crystal	symmetry	case	method	remark	result
w-AlN	-	Zr$_{\mathrm{Al}}$–H$_{\mathrm{i}}$ complex, charge -1, spin 1/2, about Cs symmetry, nucleus: N with 4 Al at 1.83 to 1.92 Å, 3.63 Å from the atom with the most spin	r²SCAN on HSE06 geometries	in a test radical the isotropic part was over 25% off the all-electron value	isotropic ¹⁴N hyperfine coupling a 12.0 MHz; axial ¹⁴N hyperfine coupling b (A∥ = a + 2b) 0.96 MHz
BN	F-43m	vacancy of B next to interstitial H, charge -1, spin 1/2, about Cs symmetry, nucleus: N with 4 B at 1.56 to 1.58 Å, 2.43 Å from the atom with the most spin	r²SCAN on HSE06 geometries	in a test radical the isotropic part was over 25% off the all-electron value	isotropic ¹⁴N hyperfine coupling a 7.67 MHz; axial ¹⁴N hyperfine coupling b (A∥ = a + 2b) 2.60 MHz
wurtzite GaN	P6$_3$mc, #186	Li$_{\mathrm{Ga}}$–O$_{\mathrm{N}}$ complex, charge 0, spin 1/2, about Cs symmetry, nucleus: N with 4 Ga at 1.95 Å, 3.0 Å from the atom with the most spin	DD-PBE0 on HSE06 geometries	-	isotropic ¹⁴N hyperfine coupling a 3.29 MHz; axial ¹⁴N hyperfine coupling b (A∥ = a + 2b) 2.75 MHz; quadrupole coupling eQVzz/h of ¹⁴N 0.34 MHz; net spin on the atom (in its Voronoi cell) 0.048 electrons
beta-Si3N4	P63/m	Pd on Si's site, charge +1, spin 1/2, about Cs symmetry, nucleus: N with 3 Si at 1.71 to 1.73 Å, 4.39 Å from the atom with the most spin	DD-PBE0 on HSE06 geometries	-	isotropic ¹⁴N hyperfine coupling a 4.57 MHz; axial ¹⁴N hyperfine coupling b (A∥ = a + 2b) 1.81 MHz; quadrupole coupling eQVzz/h of ¹⁴N -2.01 MHz; net spin on the atom (in its Voronoi cell) 0.032 electrons